Simulation summary

DFT (r2SCAN) gives the (010) face of Ac₄GeTe₃ [Cmmm, #65] a surface energy of 0.51 J/m2.